| Formula | Symmetry | Functional | mh* (harmonic average over directions) [m_e] |
|---|---|---|---|
| mercury cadmium zinc telluride (HgCd2Zn3Te6) | P3m1 | GLLB-SC | 0.180 |